Simulation summary

NH$_2$-functionalized α-cristobalite SiO$_2$(101) (4.9 groups/nm²), Si atom (in Cl5Si2; bonded to 2 Cl and Si, and to N of the surface) of the adsorbed product of the step N-H* + Si2Cl6 → N-Si(SiCl3)Cl2* + HCl (SiCl3 = trichlorosilyl), coverage 0.61 per nm² / PBEsol ΔSCF on r2SCAN+rVV10 geometries (remark: its lab check passed, but had no case like this; one of several forms of this termination; the surface is metastable, as it has a lower form; the product may have lower forms) / Si 2p3/2 core ionization energy (relative to the vacuum level of the surface with no adsorbate, calibrated using one experimental peak): 106.92 eV / Si 2p3/2 binding energy shift relative to the substrate peak: 0.12 eV
adsorbate-free Mo(110), Si atom (bonded to 3 H and N, and to 2 Mo of the surface) of intact adsorbed SiH3(NMe2), coverage 0.89 per nm² / PBEsol ΔSCF on r2SCAN+rVV10 geometries (remark: its lab check passed, but had no case like this; at best metastable, as a reacted form is lower) / BE(Si 2p3/2) relative to the Fermi edge with single-line experimental calibration: 100.34 eV
hydroxyl-covered hexagonal La$_2$O$_3$(0001) bearing 10.0 OH groups per square nanometer, Si atom (in Cl5Si2; bonded to 3 Cl and Si, and to O of the surface) of the adsorbed product of the step O-H* + Si2Cl6 → O-Si(SiCl3)Cl2* + HCl (SiCl3 = trichlorosilyl), coverage 0.83 per nm² / PBEsol ΔSCF on r2SCAN+rVV10 geometries (remark: its lab check passed, but had no case like this; one of several forms of this termination; the surface is metastable, as it has a lower form; the product may have lower forms; a little less sure, as it converged slowly) / Si 2p3/2 core ionization energy (relative to the vacuum level of the surface with no adsorbate, calibrated using one experimental peak): 105.94 eV
p(2×2)-O/Ir(111) (0.25 ML, fcc hollow), Si atom (in Br2Si; bonded to 2 Br, and to O and Ir of the surface) of reacted SiBr4 (split into Br2Si (on Ir and O) and 2 × Br (on Ir)), coverage 0.98 per nm² / RPBE ΔSCF on r2SCAN+rVV10 geometries (remark: its lab check passed, but had no case like this; other products may be lower) / BE(Si 2p3/2) relative to the Fermi edge with single-line experimental calibration: 100.56 eV
amorphous HfO$_2$ with 6.7 OH groups/nm², Si atom (bonded to 3 H and Cl, and to O of the surface) of intact adsorbed SiH3Cl, coverage 0.84 per nm² / PBEsol ΔSCF on r2SCAN+rVV10 geometries (remark: its lab check passed, but had no case like this; one small patch, and a learned potential made the glass; at best metastable, as a reacted form is lower) / Si 2p3/2 core ionization energy (relative to the vacuum level of the surface with no adsorbate, calibrated using one experimental peak): 105.55 eV
GaN(0001) with H$_2$O adsorbed on a quarter of the first-layer Ga atoms and OH on all the others, Si atom (in SiH3; bonded to 3 H, and to O of the surface) of the adsorbed product of the step O-H* + SiH3(NiPr2) → O-SiH3* + HNiPr2, coverage 0.95 per nm² / HSE06 ΔSCF on r2SCAN+rVV10 geometries (remark: its lab check passed, but had no case like this; the slab has an unscreened polarization field; the surface is metastable, as it has a lower form; the slab's own field lowers the top's lines by roughly 0.2 eV against the substrate's; the product may have lower forms) / Si 2p3/2 core ionization energy (relative to the vacuum level of the surface with no adsorbate, calibrated using one experimental peak): 105.88 eV
(100)-oriented Si$_{0.5}$Ge$_{0.5}$ in the 2×1 dimer reconstruction with one chemisorbed H at every dimer atom, surface Si atom (bonded to 3 Ge, and to Al of the adsorbate; level with the adsorbate-free surface's top heavy atom) beside the adsorbed product of the step Si-H* + AlMe3 → Si-AlMe2* + CH4, coverage 0.82 per nm² / PBEsol ΔSCF on r2SCAN+rVV10 geometries (remark: its lab check passed, but had no case like this; one random arrangement of the alloy; the product may have lower forms) / Si 2p3/2 core ionization energy (relative to the vacuum level of the surface with no adsorbate, calibrated using one experimental peak): 103.84 eV / Si 2p3/2 binding energy shift relative to the substrate peak: -0.25 eV
H_fcc/Ru(0001) at θ_H = 1, Si atom (bonded to 2 H and 2 N, and to 2 Ru of the surface) of intact adsorbed SiH2(NHtBu)2, coverage 0.63 per nm² / r2SCAN ΔSCF on r2SCAN+rVV10 geometries (remark: its lab check passed, but had no case like this; at best metastable, as a reacted form is lower) / BE(Si 2p3/2) relative to the Fermi edge with single-line experimental calibration: 100.70 eV